Computed values

the orthorhombic FeTe2 (101) surface (Pnma, no. 62) (non-spin-polarized) was studied in r2SCAN+rVV10, where its surface energy equals 0.95 J m⁻².